Crystal; Space group; System; Functional; Remark; Result
aluminum; Fm-3m, no. 225; F_Al–N_i pair (with F off-center), 108-site supercell, 2.72 Å apart, sharing no host neighbours, F beside 3 Al, N beside 3 Al; r²SCAN; "not checked against measurements; may include binding to the vacancy beside F; the interaction reaches far, so further shells and periodic images may matter"; Eb (positive if bound) -0.563 eV
single In atom on freestanding pristine monolayer 1H-TaS2; -; -; r²SCAN+rVV10 on rev-vdW-DF2 geometries; "this method missed its lab check; noisy, as this method makes the sheet falsely magnetic"; "adsorption energy at the most stable site, relative to the isolated atom (positive = bound) 3.04 eV; transition-state energy relative to the isolated atom, for passage through the sheet 2.68 eV"
one K atom on free-standing graphene with a divacancy whose 4 rim atoms are replaced by N; -; -; rev-vdW-DF2 on r²SCAN+rVV10 geometries; the same calculation in r2SCAN+rVV10 missed its lab check; "adsorption energy at the most stable site, relative to the isolated atom (positive = bound) 3.16 eV; transition-state energy relative to the isolated atom, for passage through the sheet 0.87 eV; ΔE at the most stable site, relative to an adatom on the defect-free sheet -1.91 eV; energy change from an adatom on the pristine sheet to the transition state for crossing the sheet 2.12 eV"
copper dialuminide; I4/mcm, no. 140; interstitial-interstitial C–H complex, θ phase structure, 96-site supercell, 4.55 Å apart, sharing no host neighbours, C beside 4 Al, H beside 2 Al; PBEsol on rescaled r²SCAN geometries; not checked against measurements; Eb (positive if bound) 0.035 eV
one Na atom on free-standing monolayer h-BN with a six-atom hole (one ring); -; -; HSE06+rVV10 on r²SCAN+rVV10 geometries; the same calculation in r2SCAN+rVV10 missed its lab check; "adsorption energy at the most stable site, relative to the isolated atom (positive = bound) 3.14 eV; ΔE at the most stable site, relative to an adatom on the defect-free sheet -3.01 eV"
single In atom on S-deficient freestanding monolayer 1H-MoS2, one S atom removed from the top surface; -; -; HSE06+rVV10 on r²SCAN+rVV10 geometries; the same calculation in r2SCAN+rVV10 missed its lab check; "adsorption energy at the most stable site, relative to the isolated atom (positive = bound) 2.86 eV; transition-state energy relative to the isolated atom, for passage through the sheet 3.56 eV; ΔE at the most stable site, relative to an adatom on the defect-free sheet -1.37 eV; energy change from an adatom on the pristine sheet to the transition state for crossing the sheet 5.05 eV"
single Nb atom on freestanding h-BN monolayer with a 21.8° tilt grain boundary of pentagon-heptagon (5-7) pairs containing B-B bonds; -; -; rev-vdW-DF2 on r²SCAN+rVV10 geometries; the same calculation in r2SCAN+rVV10 missed its lab check; "adsorption energy at the most stable site, relative to the isolated atom (positive = bound) 1.58 eV; transition-state energy relative to the isolated atom, for passage through the sheet 0.62 eV; ΔE at the most stable site, relative to an adatom on the defect-free sheet -0.55 eV; energy change from an adatom on the pristine sheet to the transition state for crossing the sheet 1.65 eV"
one Cl atom on pristine 2D SiO2 (freestanding hexagonal bilayer); -; -; r²SCAN+rVV10; barely checked against measurements; "adsorption energy at the most favorable site (isolated-atom reference, positive if exothermic) 0.38 eV; energy relative to ½ Cl2 (at its deepest site) 0.91 eV"
individual Cr atom on a free-standing 1H-MoSe2 membrane with a single-atom Mo vacancy; -; -; HSE06+rVV10 on r²SCAN+rVV10 geometries; the same calculation in r2SCAN+rVV10 missed its lab check; "adsorption energy at the most stable site, relative to the isolated atom (positive = bound) 8.48 eV; ΔE at the most stable site, relative to an adatom on the defect-free sheet -7.45 eV"
individual Na atom on a free-standing 1H-WS2 membrane with a single-atom W vacancy; -; -; rev-vdW-DF2 on r²SCAN+rVV10 geometries; the same calculation in r2SCAN+rVV10 missed its lab check; "adsorption energy at the most stable site, relative to the isolated atom (positive = bound) 2.69 eV; transition-state energy relative to the isolated atom, for passage through the sheet -1.52 eV; ΔE at the most stable site, relative to an adatom on the defect-free sheet -1.93 eV; energy change from an adatom on the pristine sheet to the transition state for crossing the sheet -0.76 eV"
single Ru adatom on free-standing pristine graphene under 2% biaxial tensile strain; -; -; r²SCAN+rVV10; this method missed its lab check; "adsorption energy at the most stable site, relative to the isolated atom (positive = bound) 1.70 eV; ΔE at the most stable site vs. bulk Ru 4.97 eV"
one Se atom on pristine 2D SiO2 (freestanding hexagonal bilayer); -; -; HSE06-D3(BJ) on r²SCAN+rVV10 geometries; barely checked against measurements; adsorption energy at the most favorable site (isolated-atom reference, positive if exothermic) 0.21 eV
one Hf atom on freestanding single-layer h-BN with an isolated B monovacancy; -; -; rev-vdW-DF2 on r²SCAN+rVV10 geometries; the same calculation in r2SCAN+rVV10 missed its lab check; "adsorption energy at the most stable site, relative to the isolated atom (positive = bound) 12.50 eV; transition-state energy relative to the isolated atom, for passage through the sheet -10.37 eV; ΔE at the most stable site, relative to an adatom on the defect-free sheet -11.72 eV; energy change from an adatom on the pristine sheet to the transition state for crossing the sheet -9.60 eV"
one Al atom on free-standing nanoporous graphene with a pore made by removing one carbon hexagon, its 6 rim atoms replaced by N; -; -; rev-vdW-DF2 on r²SCAN+rVV10 geometries; the same calculation in r2SCAN+rVV10 missed its lab check; "adsorption energy at the most stable site, relative to the isolated atom (positive = bound) 4.22 eV; ΔE at the most stable site, relative to an adatom on the defect-free sheet -3.07 eV"
copper; Fm-3m, no. 225; substitutional-interstitial Rh-C pair (Rh on the Cu site), 108-site supercell, 3.09 Å apart, sharing 3 host neighbours, C beside 6 Cu; PBEsol on rescaled r²SCAN geometries; "not checked against measurements; may not be converged with the k-mesh"; Eb (positive if bound) -0.024 eV
one Y atom on unsupported monolayer h-BN with a four-atom pore (one B and its three neighbours missing); -; -; RPBE on r²SCAN+rVV10 geometries; the same calculation in r2SCAN+rVV10 missed its lab check; "adsorption energy at the most stable site, relative to the isolated atom (positive = bound) 1.96 eV; transition-state energy relative to the isolated atom, for passage through the sheet -1.85 eV; ΔE at the most stable site, relative to an adatom on the defect-free sheet -2.01 eV; energy change from an adatom on the pristine sheet to the transition state for crossing the sheet -1.90 eV"
single Ni atom on free-standing graphene with a V_C monovacancy, 6% biaxial tensile strain; -; -; RPBE on r²SCAN+rVV10 geometries; the same calculation in r2SCAN+rVV10 missed its lab check; "adsorption energy at the most stable site, relative to the isolated atom (positive = bound) 6.82 eV; ΔE at the most stable site, relative to an adatom on the defect-free sheet -5.39 eV"
one Zr atom on unsupported monolayer h-BN with a four-atom pore (one B and its three neighbours missing); -; -; rev-vdW-DF2 on r²SCAN+rVV10 geometries; the same calculation in r2SCAN+rVV10 missed its lab check; "adsorption energy at the most stable site, relative to the isolated atom (positive = bound) 4.14 eV; ΔE at the most stable site, relative to an adatom on the defect-free sheet -3.05 eV"
single W atom on freestanding graphene with a H-terminated four-atom hole (one C and its three neighbours), one H on each of 6 rim atoms; -; -; r²SCAN+rVV10; "this method missed its lab check; a lower state that displaces an atom of the sheet isn't counted"; "adsorption energy at the most stable site, relative to the isolated atom (positive = bound) 2.38 eV; ΔE at the most stable site vs. bulk W 5.98 eV; ΔE at the most stable site, relative to an adatom on the defect-free sheet -1.79 eV"
one Mg atom on free-standing monolayer 1T-SnS2 with one S vacancy in the upper face; -; -; rev-vdW-DF2 on r²SCAN+rVV10 geometries; "the same calculation in r2SCAN+rVV10 missed its lab check; a lower state that displaces an atom of the sheet isn't counted"; "adsorption energy at the most stable site, relative to the isolated atom (positive = bound) 3.56 eV; ΔE at the most stable site, relative to an adatom on the defect-free sheet -1.42 eV"
single titanium adatom on a suspended hexagonal SiO2 bilayer without defects; -; -; r²SCAN+rVV10; this method missed its lab check; "adsorption energy at the most stable site, relative to the isolated atom (positive = bound) 0.27 eV; transition-state energy relative to the isolated atom, for passage through the sheet 0.26 eV; ΔE at the most stable site vs. bulk Ti 4.60 eV; transition-state energy for passing through the sheet, relative to bulk Ti 5.13 eV"
one Ta atom on free-standing monolayer 1T-SnS2 with one S vacancy in the upper face; -; -; RPBE on r²SCAN+rVV10 geometries; "the same calculation in r2SCAN+rVV10 missed its lab check; may not be converged"; "adsorption energy at the most stable site, relative to the isolated atom (positive = bound) 8.51 eV; transition-state energy relative to the isolated atom, for passage through the sheet -5.82 eV; ΔE at the most stable site, relative to an adatom on the defect-free sheet -1.93 eV; energy change from an adatom on the pristine sheet to the transition state for crossing the sheet 0.76 eV"
isolated nickel atom on a free-standing hexagonal BN monolayer with a divacancy; -; -; r²SCAN+rVV10; this method missed its lab check; "adsorption energy at the most stable site, relative to the isolated atom (positive = bound) 7.63 eV; transition-state energy relative to the isolated atom, for passage through the sheet -7.33 eV; ΔE at the most stable site vs. bulk Ni -2.78 eV; transition-state energy for passing through the sheet, relative to bulk Ni -2.48 eV; ΔE at the most stable site, relative to an adatom on the defect-free sheet -6.97 eV; energy change from an adatom on the pristine sheet to the transition state for crossing the sheet -6.67 eV"
lone Pd atom on a one-layer-thick, defect-free h-BN membrane without a substrate; -; -; HSE06+rVV10 on r²SCAN+rVV10 geometries; the same calculation in r2SCAN+rVV10 missed its lab check; "adsorption energy at the most stable site, relative to the isolated atom (positive = bound) 0.99 eV; transition-state energy relative to the isolated atom, for passage through the sheet 6.58 eV"